We ran optB88-vdW on cubic perovskite CsGeCl3 and found that its hole effective mass m_h* harmonically averaged over directions is 0.112 m₀.
When TiSiC2 (P63mc, no. 186) (under uniaxial strain of -4.5% in the [1-100] direction, other dimensions fixed) is calculated with GLLB-SC, the hole effective mass m_h* harmonically averaged over directions is 0.637 m₀.
When a two-dimensional (2D) nanosheet of Bi5SbSeTe8 (under an in-plane biaxial strain of +2%) is calculated with GGA-PBEsol, the hole effective mass m_h* harmonically averaged over directions is 0.625 m₀, the energy relative to the unstrained structure is 5.545 meV atom⁻¹ and the average in-plane stress σ_2D (+ tensile, − compressive) is 1.354 N/m.
When beta-Si3N4 (-1.5% axial strain in the [0001] direction) is calculated with GGA-PBE, the hole effective mass m_h* harmonically averaged over directions is 1.076 m₀.
When Pb3ZrTi2O9 (P4/mmm, no. 123) is calculated with AM05 (remark: doubtful), the hole effective mass m_h* harmonically averaged over directions is 1.642 m₀.
When MgCdSn2O4 (P4mm, no. 99) is calculated with LDA (remark: doubtful), the hole effective mass m_h* harmonically averaged over directions is 1.477 m₀.
We ran LDA on Zn4GeSiO8 (I-4, no. 82) (+2.4% shear deformation between [001] and [100]) (remark: doubtful) and found that its hole effective mass m_h* harmonically averaged over directions is 3.545 m₀.
We ran SCAN on ScCu2GaO4 (P-3m1, no. 164) (remark: doubtful) and found that its hole effective mass m_h* harmonically averaged over directions is 1.403 m₀.
We ran rev-vdW-DF2 on Pb4SSe3 (Pmm2) (remark: doubtful) and found that its hole effective mass m_h* harmonically averaged over directions is 0.123 m₀.
When CdZn5S3Se3 (P3m1, no. 156) (+0.75% shear deformation between [1-100] and [11-20]) is calculated with optB88-vdW, the hole effective mass m_h* harmonically averaged over directions is 0.328 m₀.
When Si2CGe (I-42d, no. 122) ((001)-plane biaxial strain: +2%, cell clamped out of plane) is calculated with LDA, the hole effective mass m_h* harmonically averaged over directions is 0.562 m₀, the energy relative to the unstrained structure is 11.28 meV atom⁻¹ and the avg. in-plane stress (+ = tension) is 6.006 GPa.
We ran GGA-PBEsol on defect chalcopyrite HgGa2Se4 (I-4) (-1% biaxial strain in the (001) plane) and found that its hole effective mass m_h* harmonically averaged over directions is 0.208 m₀, its energy relative to the unstrained structure is 0.853 meV atom⁻¹ and its avg. in-plane stress (+ = tension) is -0.455 GPa.
When Sc3Ga2Al3N8 (P3m1, no. 156) is calculated with GGA-PBEsol (remark: doubtful), the hole effective mass m_h* harmonically averaged over directions is 0.647 m₀.
When In2GaAlN4 (Pm) is calculated with LDA, the hole effective mass m_h* harmonically averaged over directions is 0.287 m₀.
When Sc2Ge2Se5 (P-3m1, no. 164) is calculated with LDA, the hole effective mass m_h* harmonically averaged over directions is 0.652 m₀, the polycrystalline shear modulus in the Voigt-Reuss-Hill approximation is 25.61 GPa, the E_VRH is 64.69 GPa, the C11 is 109.7 GPa and the C12 is 28.75 GPa.
We ran LDA on Cu2AlGaS4 (I-4, no. 82) (-2% biaxial strain parallel to (001)) and found that its hole effective mass m_h* harmonically averaged over directions is 0.461 m₀.